First-principles data

When Hg3Mg3S4Se2 (P3m1) (in the unit cell of Cd3Hg3S4Se2) is calculated with r²SCAN, the theoretical smallest valence-to-conduction band gap at the same k-point is 0.342 eV. We ran r²SCAN on SnZnAu2Se3S (Cm) (remark: without LO-TO splitting) and found that its ω_max(Γ) is 314 1/cm. We ran PBEsol on Ru3CuNi2Pt2 (Fmmm) ((001) in-plane biaxial strain of -1%) and found that its mean atomic volume is 12.8 A^3/atom. We ran optB88-vdW on BiInSe2 (R3m) (remark: without LO-TO splitting) and found that its ω_max(Γ) is 143 1/cm. When In2Ir (I4/mcm) is calculated with r²SCAN, the C33 is 172.9 GPa, the C44 is 48.10 GPa, the ν_VRH is 0.311, the longitudinal acoustic velocity (polycrystalline average) is 3.732 km/s, the S-wave velocity of the polycrystalline material is 1.953 km/s and the Debye characteristic temperature from elastic data is 239.3 K. When Cs2NaLiS2 (P-4m2) is calculated with PET-OMat-S (machine-learned potential), the lowest optical phonon frequency at Γ (imaginary shown as negative) is 50.81 1/cm. We ran PBEsol on Al3Lu4N7 (R3m) and found that its ΔH_f is -1.51 eV/atom. We ran r²SCAN on AlRbS2 (Ama2) and found that its mean atomic volume is 31.8 A^3/atom.